Simulation summary

Hf4AuCuAl6 [C2/m, no. 12], +1% (001) biaxial strain | LDA | N(E) within ~0.4 eV of E_F: 0.656 states/eV per atom
InAlPSb [P3m1] | PET-MAD-S 1.6 (machine-learned potential) | G_VRH: 27.89 GPa | E_VRH: 71.94 GPa | C11: 97.54 GPa | C12: 41.69 GPa | C13: 28.66 GPa | C33: 120.6 GPa
AlCu [Pmmn, no. 59] | PET-MAD-S 1.6 (machine-learned potential) | lowest optical phonon frequency at Γ (imaginary shown as negative): 116.7 cm-1
Ge2Si [P3m1], -1.5% uniaxial strain along [11-20] | Tersoff (force field) | elastic strain energy: 2.201 meV/atom | applied uniaxial stress (σ > 0 for tension): -2.151 GPa